Calculated properties

crystal & symmetry & theory & result \\
\hline
sodium copper selenide Na3CuSe2 & No. 132 & r2SCAN+rVV10 & V/N 24.5 Å³ per atom \\
ordered Zr1.5Ti0.5Cu & No. 99 & r²SCAN & calculated energy band gap 0.00 eV \\
SrMgAu2 intermetallic & No. 225 & PBE & ΔE_f -0.58 eV per atom \\
Lu3BO6 & No. 36 & r2SCAN+rVV10 & total magnetic moment per atom 0.00 μB/atom \\